Calculated properties

Calculations on SiGe (space group F-43m) doped with 3.7×10²⁰ cm⁻³ Al occupying 1.56% of the Ge sublattice (ordered alloy supercell, periodic charge-neutral doping, pristine r2SCAN lattice constants, SOC not included) with r²SCAN (remark: the same calculation in HSE06 missed its lab check) yield a calculated E$_{g}$(charged) − E$_{g}$(neutral) for the undoped host with as many holes in jellium of 0.008 eV, an optical effective mass m*$_{opt}$ of the dopant-free host with as many holes and a uniform neutralizing background of 0.299 mₑ and an unscreened Drude plasma frequency of the pure host with equivalent jellium-compensated hole doping of 1.30 eV.
With HSE06//r2SCAN+rVV10, we obtain for the removal of one surface atom as GeH2(g) on H-capped Si$_{0.5}$Ge$_{0.5}$(100)-(2×1) (one H per dimer atom) after uptake of 3.3 HCl per nm² (1.23 nm² supercell) (remark: not checked against measurements; a rebuilt layer, which a real surface needn't reach; an upper bound; one random arrangement of the alloy) a removal energy at the easiest site found, with any ligands taken from the surface of 2.51 eV.
With ωB97X-D3(BJ), we obtain for gaseous HOF⁺ (doublet, cation of: hypofluorous acid) a R_O–H of 1.017 angstrom, a R_O–F of 1.289 angstrom and a F–O–H interatomic angle of 105 deg.
With harmonic transition-state theory on rev-vdW-DF2, we obtain for the reaction RuO3* → RuO2* + O* on Ru(0001) precovered with 15.7 Si per nm² (1.02 nm² cell) (remark: this method missed its lab check on clean surfaces' barriers; the barrier may be far too high, as the path may not begin at the reactant's lowest pose; the layer is metastable; only an estimate, as no saddle converged) a log10 of the backward rate constant in site⁻¹ s⁻¹ at 300 °C and unit coverages of 0.3 and a log10 of the reaction probability per gas-surface collision at 300 °C of 0.0.
Calculations on wurtzite GaN in which Zn replaces 18.8% of the cations and 6.25% of the N sites are left vacant for charge compensation (zero pressure, one Ga$_{39}$Zn$_{9}$N$_{45}$ SQS, single-domain state) with r2SCAN+rVV10 (remark: not checked against measurements) yield an elastic stiffness constant C$_{11}$ of 290 GPa, an elastic stiffness constant C$_{12}$ of 117 GPa, an elastic stiffness constant C$_{13}$ of 91 GPa, an elastic stiffness constant C$_{33}$ of 315 GPa and an elastic stiffness constant C$_{44}$ of 73 GPa.
Calculations on the Ta(NH$_{2}$) + F⁻ channel of DEA to gaseous TaF(NH$_{2}$) with CCSD(T)//ωB97X-D3(BJ) (remark: not checked against measurements; a ground state's spin is unsure) yield a 0 K thermochemical threshold energy of 3.18 eV.
Calculations on a single W adatom on Cu(100) covered by one pseudomorphic Zn layer with r2SCAN+rVV10 (remark: this method missed its lab check on metal adatoms; functionals disagree on its spin; the added element's arrangement is assumed; one such structure, met by chance) yield an E$_{ad}$ from the free atom, after surface incorporation or rearrangement of -5.646 eV.
With LAK on r2SCAN geometries, we obtain for InGaZnO4 (R3m) with Nb on 11.1% of the Ga sites (1.4×10²¹ cm⁻³) (crystal with Ga and Zn in separate layers, periodic array of neutral dopants, at the undoped r2SCAN lattice, site symmetry m, no spin-orbit coupling) (remark: not checked against measurements; another form is close in energy, and other methods may prefer it) a mean energy of the minority-spin Nb d level in the conduction band (above the valence band edge) of 4.64 eV, a bottom of the minority-spin Nb d level in the conduction band (above the valence band edge) of 4.22 eV, a top of the minority-spin Nb d level in the conduction band (above the valence band edge) of 5.04 eV, an electron filling of the minority-spin niobium d level within the conduction band of 0.0 % and a share on Nb of the minority-spin Nb d level in the conduction band of 63 %.
Calculations on an In atom (bonded to 5 O; to 6 O without the defect; 2.35 Å from the defect) at an O vacancy holding one H (charge +1; as H on metal; the missing O was bonded to 3 In; nearest metals In at 2.1 Å, In at 2.2 Å, In at 2.3 Å, In at 3.5 Å and In at 3.8 Å) in amorphous phase of In-Ga-Zn-O with 10:1:1 cation stoichiometry with LAK on r2SCAN geometries (remark: such values missed their lab check, which had only other elements; a learned potential made the glass; the sign means little, as η is near 1) yield a nuclear quadrupole interaction constant C_Q(¹¹⁵In) of 176 MHz.
Calculations on the fragmentation of adsorbed W(OH)F$_{4}$ into WF$_{4}$ and OH adspecies on Si-terminated t-WSi$_{2}$(112) with harmonic transition-state theory on optB88-vdW//rev-vdW-DF2 (remark: the same calculation in rev-vdW-DF2 missed its lab check on barriers) yield a log10 of the forward rate constant in s⁻¹ at 200 °C of 11.1, a log10 of the forward rate constant in s⁻¹ at 300 °C of 11.5, a log10 of the forward rate constant in s⁻¹ at 400 °C of 11.8 and a log10 of the backward rate constant in site⁻¹ s⁻¹ at 300 °C and unit coverages of 8.2.
Calculations on the gas-phase dissociation SiMe(SiH3) → SiMe + SiH3 with r2SCAN-D4//ωB97X-D3(BJ) (remark: not checked against measurements) yield a BDE(0 K) of 2.40 eV.
With r²SCAN, we obtain for O on N's site next to interstitial H in BN (F-43m) (charge 0) (remark: such values missed their lab check) a N 1s binding-energy shift from the defect-free crystal in the initial-state approximation (average of 3 atoms 1.6 Å from the defect center) of -0.18 eV, a N 1s binding-energy shift from the defect-free crystal in the initial-state approximation (average of 3 atoms 3.1 Å from the defect center) of -0.16 eV and an initial-state N 1s core-level shift ΔE$_{B}$ with respect to the perfect crystal for the atom at 3.9 Å from the defect centre of 0.11 eV.
Calculations on Cu on Ga's site in wurtzite GaN (P63mc) (charge -1, 1 unpaired electron, no free-carrier scattering, 1e20 defects/cm³, averaged over directions) with HSE06 (partly with r2SCAN force constants) + T-matrix and Boltzmann transport (remark: the same calculation in r2SCAN missed its lab check on dopants that give free carriers; the defect's scattering is probably a little low; leaves out scattering by the defect's spin or reorientation) yield a κ$_{L}$ (300 K, boundary MFP 20 nm) of 16.5 W/(m K), a κ$_{L}$ (300 K, boundary MFP 100 nm) of 33.9 W/(m K) and a κ$_{L}$ (300 K, boundary MFP 1000 nm) of 52.2 W/(m K).
Calculations on the (212) twin interface in MnP-type NiSi with LAK + Landauer transport (remark: the same calculation in r2SCAN missed its lab check on pure metals' clean boundaries) yield a RA product of 1.72 fΩ m², an average electron reflection coefficient of 51.5 % and a Landauer G/A of 0.2990 ×10¹⁵ S/m².
With ωB97M-V//ωB97X-D3(BJ), we obtain for the removal of one hydrogen atom from an isolated TiHCl$_{3}$ molecule to leave TiCl$_{3}$ (remark: not checked against measurements) a BDE(0 K) of 2.02 eV.
With optB88-vdW//rev-vdW-DF2, we obtain for CH$_{3}$CH$_{2}$NHCH$_{3}$_ad → CH$_{3}$CHNHCH$_{3}$_ad + H_ad on δ-Ni$_{2}$Si (100) (Ni-terminated, axes b < a < c) (remark: the same calculation in rev-vdW-DF2 missed its lab check) a forward activation barrier from the adsorbed reactant of 1.22 eV and a transition-state energy relative to the gas-phase reactant of -0.38 eV.